Calculated properties

Task: estimate the ωB97M-V//r2SCAN+rVV10 result for the reaction Hf(CH3COO)2* + 2 Cl* → Hf vacancy + HfCl2(CH3COO)2(g) at a top Hf atom (originally bonded to 4 O and 3 Cl) on HfO₂(-111) (monoclinic, chlorinated surface, 9.2 Cl/nm²) (periodic surface cell, 1.31 nm² in area) (remark: not checked against measurements; includes the strain of a crowded layer; may include a rearrangement of the surface).
Answer: energy required for desorption of the etch product 3.19 eV

Task: estimate the RPBE//r2SCAN+rVV10 result for the reaction Hf(OCH3)4* → Hf vacancy + Hf(OCH3)4(g) at a top Hf atom (originally bonded to 6 F; already out on the surface, 6.3 Å from its lattice site) on fluorinated (-111) facet of m-HfO₂ carrying 18.3 F per square nanometre (rebuilt surface, 1.31 nm² simulation cell) (remark: not checked against measurements; includes a rearrangement of the surface; the surface has many rebuilt forms, and lower ones may exist; the surface is metastable, as it has a lower form).
Answer: energy required for desorption of the etch product -0.33 eV

Q: What does RPBE//r2SCAN+rVV10 give for the reaction Al(tfac)2* + F* → AlF(tfac)2(g) (tfac = trifluoroacetylacetonate) at the added Al atom (originally bonded to 5 F) on α-AlF₃(01-12) with one extra AlF₃ formula unit (periodic surface cell, 1.92 nm² in area) (remark: not checked against measurements)?
A: The energy required for desorption of the etch product is 0.56 eV.

Q: What does ωB97M-V//r2SCAN+rVV10 give for the reaction Hf(C2H5)3* + F* → Hf vacancy + HfF(C2H5)3(g) at a top Hf atom (originally bonded to 6 F) on (-111) HfF₄ (periodic surface cell, 1.78 nm² in area) (remark: not checked against measurements)?
A: The energy required for desorption of the etch product is 2.40 eV.